Computed values

Within r²SCAN+rVV10, an Ir (111)/HfO2 (110) (polar orthorhombic hafnia structure) stack is found to have an interface distance d_int of 2.09 angstrom.
an Os (0001)/CaMoO4 (001) (scheelite type) stack was studied in r²SCAN+rVV10, where its interface distance d_int equals 1.93 angstrom.
a Ru (0001)/CaZrO3 (001) (orthorhombic perovskite type) stack was studied in r²SCAN+rVV10, where its interface distance d_int equals 1.75 angstrom.
Within r²SCAN+rVV10, an Ir (111)/Ta2O5 (111) (B-type pentoxide type) stack is found to have an interface distance d_int of 1.93 angstrom.
Within r²SCAN+rVV10, a Cu3Au (111)/ZrO2 (001) (tetragonal zirconia structure) stack is found to have an interface distance d_int of 2.29 angstrom.
Within r²SCAN+rVV10, a W (110)/Sr-terminated SrHfO3 (101) (orthorhombic perovskite type) stack is found to have an interface distance d_int of 2.40 angstrom.
a Rh (111)/PbF2 (110) (fluorite type) stack was studied in r²SCAN+rVV10, where its interface distance d_int equals 2.26 angstrom.
Within r²SCAN+rVV10, a Bi (0001)/ZnF2 (110) (rutile type) stack is found to have an interface distance d_int of 2.32 angstrom.